Simulation summary

P in place of Cu at the Σ = 5 (310) symmetric tilt grain boundary (tilt axis [001]) in θ-CuAl2, substituting for Cu on the boundary plane, one solute atom per 0.91 nm² by r²SCAN (remark: not checked against measurements) -> energy of the segregated solute minus that of the solute on a substitutional site in bulk CuAl2 0.13 eV